Calculated properties

PBEsol on HSE06 geometries gives antimony on the nitrogen site (Sb_N) in wurtzite AlN (charge +3, spin 3/2, about C3v symmetry, nucleus: Al with 3 N at 1.82 to 1.83 Å and 1 Sb at 2.55 Å, 2.55 Å from the atom with the most spin, mean of 3 alike) (remark: the ground state is unsure; the isotropic part lacks core polarization) an isotropic ²⁷Al hyperfine coupling a of -0.50 MHz and an axial ²⁷Al hyperfine coupling b (A∥ = a + 2b) of 3.90 MHz.
DFT-HSE06 predicts that nitrogen on the oxygen site next to an interstitial copper atom (N_O–Cu_i) in α-Al2O3 (R-3c) (charge +2, spin 1, about C1 symmetry, nucleus: Al with 5 O at 1.83 to 1.99 Å and 1 N at 2.03 Å, 3.65 Å from the atom with the most spin) (remark: the isotropic part lacks core polarization) has an isotropic ²⁷Al hyperfine coupling a of 5.53 MHz and an axial ²⁷Al hyperfine coupling b (A∥ = a + 2b) of 1.66 MHz.